PbMoF6 (R-3)
functional: DFT (PBEsol)
remark: without LO-TO splitting
highest phonon wavenumber at q = 0 (without LO–TO splitting): 600 cm^-1

Ge2STe (R3m)
functional: r2SCAN+rVV10
remark: without LO-TO splitting
highest phonon wavenumber at q = 0 (without LO–TO splitting): 231 cm^-1

triclinic ordered TcAs1.5P2.5 (P1, triclinic)
functional: DFT (PBEsol)
remark: without LO-TO splitting
highest phonon wavenumber at q = 0 (without LO–TO splitting): 473 cm^-1

trigonal ytterbium indium antimonide (YbIn2Sb2) (P-3m1, trigonal)
functional: MACE-MPA-0 (machine-learned potential)
remark: without LO-TO splitting
highest phonon wavenumber at q = 0 (without LO–TO splitting): 122 cm^-1

tetragonal GeSi2 (I-4m2, tetragonal)
functional: r2SCAN meta-GGA
remark: without LO-TO splitting
highest phonon wavenumber at q = 0 (without LO–TO splitting): 487 cm^-1

orthorhombic intermetallic WMoRu3Ir3 (Amm2, orthorhombic)
functional: DFT (PBEsol)
remark: without LO-TO splitting
highest phonon wavenumber at q = 0 (without LO–TO splitting): 250 cm^-1

cubic gold zinc germanide (AuZnGe) (F-43m, cubic)
functional: HSE06 hybrid DFT
remark: without LO-TO splitting
highest phonon wavenumber at q = 0 (without LO–TO splitting): 152 cm^-1

CsSbI6 (R-3m)
functional: PET-OMat-S (machine-learned potential)
remark: without LO-TO splitting
highest phonon wavenumber at q = 0 (without LO–TO splitting): 123 cm^-1